Calculated properties

3C-SiC in F-43m, Bi on Si's site, with the pure elements as reservoirs by r²SCAN with HSE06 band edges (remark: not converged with the cell's size; not checked against measurements) -> defect formation energy with E_F halfway between the VBM and CBM 5.03 eV, thermodynamically stable charge state at E_F = E_VBM + E_g/2 1 e